amorphous In-Ga-Zn-O (In:Ga:Zn = 3:2:1), O atom (bonded to 1 In and 2 Ga; 2.54 Å from the defect) at an O vacancy (charge 0; the missing O was bonded to 2 In and 2 Ga; nearest metals In at 1.9 Å, Ga at 2.2 Å, In at 2.3 Å, Ga at 2.4 Å and In at 2.9 Å)
functional: LAK on r2SCAN geometries
remark: such values missed their lab check; a learned potential made the glass
¹⁷O C_Q: 3.55 MHz

InGaZnO4 in the amorphous phase, O atom (bonded to 2 In and 2 Ga at 1.82 to 2.61 Å), sample 7, generated by quenching, no defect introduced
functional: r²SCAN
remark: such values missed their lab check; a learned potential made the glass
¹⁷O C_Q: 3.33 MHz
EFG asymmetry parameter η: 0.27

amorphous In-Zn mixed oxide with a molar In-to-Zn ratio of 2:1, O atom (bonded to 4 In; 3.03 Å from the defect) at an O vacancy holding two H (charge +2; as one H on metal and a hydroxyl; the missing O was bonded to 4 In; nearest metals In at 2.1 Å, In at 2.2 Å, In at 2.7 Å, In at 3.1 Å and In at 3.5 Å)
functional: LAK on r2SCAN geometries
remark: such values missed their lab check; a learned potential made the glass; the sign means little, as η is near 1
¹⁷O C_Q: 1.46 MHz

amorphous In-Ga-Zn-O (In:Ga:Zn = 2:3:1), O atom (bonded to 1 In, 2 Ga and 1 Zn; to 1 In and 2 Ga without the defect; 2.78 Å from the defect) at an O vacancy (charge +2; the missing O was bonded to 2 In, 1 Ga and 1 Zn; nearest metals Ga at 1.7 Å, Zn at 2.1 Å, In at 2.4 Å, In at 2.5 Å and In at 3.5 Å)
functional: HSE06 on r2SCAN geometries
remark: such values missed their lab check; a learned potential made the glass; includes a lasting rearrangement of the glass
¹⁷O C_Q: 2.42 MHz

amorphous In-Ga-Zn-O (In:Ga:Zn = 2:2:1), O atom (bonded to 1 In, 1 Ga and 1 Zn; 2.49 Å from the defect) at interstitial H (charge -1; as a hydroxyl; nearest metals Zn at 2.5 Å, Ga at 2.5 Å, In at 2.8 Å, Zn at 2.8 Å and In at 3.0 Å)
functional: HSE06 on r2SCAN geometries
remark: such values missed their lab check; a learned potential made the glass; metals trap two of the electrons, and in HSE06 such forms are almost never as stable as charge +1
¹⁷O C_Q: 5.18 MHz

amorphous In-Ga-Zn oxide (In:Ga:Zn = 3:1:2), O atom (bonded to 2 In and 1 Zn at 1.91 to 2.07 Å), defect-free, quenched sample 1
functional: HSE06 on r2SCAN geometries
remark: such values missed their lab check; a learned potential made the glass
¹⁷O C_Q: 4.68 MHz

amorphous In-Ga-Zn-O (In:Ga:Zn = 1:1:4), O atom (bonded to 3 Zn; 2.20 Å from the defect) at an O vacancy holding two H (charge +2; as one H on metal and a hydroxyl; the missing O was bonded to 4 Zn; nearest metals Zn at 2.0 Å, Zn at 2.3 Å, Zn at 2.3 Å, Zn at 2.3 Å and Zn at 3.5 Å)
functional: r²SCAN
remark: such values missed their lab check; a learned potential made the glass
¹⁷O C_Q: 3.87 MHz
EFG asymmetry parameter η: 0.41

amorphous In-Ga-Zn-O (In:Ga:Zn = 1:3:2), O atom (bonded to 3 Ga and 1 Zn; 3.13 Å from the defect) at an O vacancy (charge +2; the missing O was bonded to 2 In and 1 Zn; nearest metals In at 2.2 Å, In at 2.5 Å, Zn at 2.7 Å, Ga at 3.4 Å and Ga at 3.5 Å)
functional: r²SCAN
remark: such values missed their lab check; a learned potential made the glass; includes a lasting rearrangement of the glass
¹⁷O C_Q: -3.33 MHz
EFG asymmetry parameter η: 0.38

amorphous Ga-Zn mixed oxide with a molar Ga-to-Zn ratio of 5:1, O atom (bonded to 2 Ga and 1 Zn at 1.81 to 2.07 Å), sample 2, generated by quenching, no defect introduced
functional: LAK on r2SCAN geometries
remark: such values missed their lab check; a learned potential made the glass
¹⁷O C_Q: -4.04 MHz

amorphous In-Ga-Zn-O (In:Ga:Zn = 2:1:3), O atom (bonded to 1 In and 2 Zn; 2.77 Å from the defect) at interstitial H (charge -1; as H on metal; nearest metals Zn at 1.7 Å, In at 2.0 Å, Zn at 3.0 Å, In at 3.0 Å and Zn at 3.5 Å)
functional: r²SCAN
remark: such values missed their lab check; a learned potential made the glass; usually not the lowest form at this charge
¹⁷O C_Q: 5.43 MHz
EFG asymmetry parameter η: 0.63

amorphous In-Ga-Zn-O (In:Ga:Zn = 4:2:3), O atom (bonded to 1 In, 1 Ga and 1 Zn at 1.80 to 2.06 Å), sample 6, generated by quenching, no defect introduced
functional: r²SCAN
remark: such values missed their lab check; a learned potential made the glass
¹⁷O C_Q: 4.69 MHz
EFG asymmetry parameter η: 0.39

In2O3 in the amorphous phase, O atom (bonded to 4 In; 3.53 Å from the defect) at an O vacancy (charge 0; the missing O was bonded to 4 In; nearest metals In at 1.6 Å, In at 2.1 Å, In at 2.1 Å and In at 2.7 Å)
functional: r²SCAN
remark: such values missed their lab check; a learned potential made the glass; it may ionize in a larger cell
¹⁷O C_Q: -2.14 MHz
EFG asymmetry parameter η: 0.36

amorphous In-Ga-Zn-O (In:Ga:Zn = 3:1:1), O atom (bonded to 3 In and 1 Zn; 3.04 Å from the defect) at an O vacancy (charge 0; the missing O was bonded to 2 In and 1 Zn; nearest metals In at 1.7 Å, Zn at 1.8 Å, In at 1.9 Å, In at 3.3 Å and Zn at 3.3 Å)
functional: LAK on r2SCAN geometries
remark: such values missed their lab check; a learned potential made the glass; it may ionize in a larger cell; includes a lasting rearrangement of the glass
¹⁷O C_Q: -1.83 MHz

amorphous In-Zn mixed oxide with a molar In-to-Zn ratio of 1:2, O atom (bonded to 1 In and 3 Zn at 1.96 to 2.21 Å), sample 1, generated by quenching, no defect introduced
functional: HSE06 on r2SCAN geometries
remark: such values missed their lab check; a learned potential made the glass
¹⁷O C_Q: 4.74 MHz

amorphous In-Ga oxide (In:Ga = 1:5), O atom (bonded to 1 In and 3 Ga; 3.40 Å from the defect) at interstitial H (charge -1; as H on metal; nearest metals Ga at 1.7 Å, In at 2.0 Å, Ga at 3.1 Å, Ga at 3.2 Å and Ga at 3.2 Å)
functional: LAK on r2SCAN geometries
remark: such values missed their lab check; a learned potential made the glass; usually not the lowest form at this charge; includes a lasting rearrangement of the glass
¹⁷O C_Q: -1.88 MHz

amorphous In-Zn oxide (In:Zn = 5:1), O atom (bonded to 3 In and 1 Zn; 3.83 Å from the defect) at interstitial H (charge +1; as a hydroxyl; nearest metals In at 2.6 Å, In at 2.7 Å, In at 2.9 Å, In at 3.0 Å and In at 3.2 Å)
functional: LAK on r2SCAN geometries
remark: such values missed their lab check; a learned potential made the glass
¹⁷O C_Q: 2.06 MHz

amorphous Ga-Zn mixed oxide with a molar Ga-to-Zn ratio of 1:1, O atom (bonded to 3 Ga at 1.82 to 1.90 Å), sample 2, generated by quenching, no defect introduced
functional: HSE06 on r2SCAN geometries
remark: such values missed their lab check; a learned potential made the glass
¹⁷O C_Q: 6.16 MHz

amorphous In-Ga-Zn-O (In:Ga:Zn = 10:1:1), O atom (bonded to 3 In; to 4 In without the defect; 3.72 Å from the defect) at interstitial H (charge -1; as a hydroxyl; nearest metals In at 2.6 Å, Ga at 2.7 Å, In at 2.7 Å, In at 3.1 Å and Zn at 3.2 Å)
functional: HSE06 on r2SCAN geometries
remark: such values missed their lab check; a learned potential made the glass; metals trap two of the electrons, and in HSE06 such forms are almost never as stable as charge +1; includes a lasting rearrangement of the glass; the sign means little, as η is near 1
¹⁷O C_Q: 4.70 MHz

amorphous In-Ga-Zn-O (In:Ga:Zn = 1:3:6), O atom (bonded to 1 Ga and 3 Zn; 3.07 Å from the defect) at an O vacancy (charge 0; the missing O was bonded to 1 Ga and 2 Zn; nearest metals Ga at 1.5 Å, Zn at 1.6 Å, Zn at 2.6 Å, Ga at 2.9 Å and Zn at 3.7 Å)
functional: LAK on r2SCAN geometries
remark: such values missed their lab check; a learned potential made the glass; includes a lasting rearrangement of the glass
¹⁷O C_Q: 2.68 MHz

amorphous In-Ga-Zn oxide (In:Ga:Zn = 5:1:6), O atom (bonded to 2 In, 1 Ga and 1 Zn; 3.26 Å from the defect) at an O vacancy (charge 0; the missing O was bonded to 2 In and 1 Ga; nearest metals Ga at 1.5 Å, In at 1.8 Å, Zn at 3.2 Å, In at 3.3 Å and Zn at 3.4 Å)
functional: HSE06 on r2SCAN geometries
remark: such values missed their lab check; a learned potential made the glass; includes a lasting rearrangement of the glass
¹⁷O C_Q: 3.96 MHz

amorphous Ga-Zn mixed oxide with a molar Ga-to-Zn ratio of 1:2, O atom (bonded to 2 Ga and 2 Zn; to 2 Ga and 1 Zn without the defect; 3.15 Å from the defect) at an O vacancy (charge 0; the missing O was bonded to 2 Ga and 1 Zn; nearest metals Ga at 1.6 Å, Ga at 1.6 Å, Zn at 2.9 Å, Zn at 3.4 Å and Zn at 3.4 Å)
functional: r²SCAN
remark: such values missed their lab check; a learned potential made the glass; includes a lasting rearrangement of the glass
¹⁷O C_Q: -3.17 MHz
EFG asymmetry parameter η: 0.89

amorphous Ga-Zn oxide (Ga:Zn = 2:1), O atom (bonded to 2 Ga and 1 Zn; 2.77 Å from the defect) at interstitial H (charge +1; as a hydroxyl; nearest metals Ga at 2.4 Å, Zn at 2.5 Å, Ga at 2.7 Å, Ga at 2.8 Å and Zn at 2.8 Å)
functional: HSE06 on r2SCAN geometries
remark: such values missed their lab check; a learned potential made the glass
¹⁷O C_Q: 5.37 MHz

amorphous Ga2O3, O atom (bonded to 3 Ga at 1.85 to 2.00 Å) (the lower in coupling of 2 such), defect-free, quenched sample 3
functional: r2SCAN with semicore states
remark: such values missed their lab check; a learned potential made the glass
¹⁷O C_Q: 5.65 MHz

amorphous In-Ga-Zn-O (In:Ga:Zn = 2:1:1), O atom (bonded to 3 In at 2.04 to 2.10 Å), sample 4, generated by quenching, no defect introduced
functional: r2SCAN with semicore states
remark: such values missed their lab check; a learned potential made the glass
¹⁷O C_Q: 4.24 MHz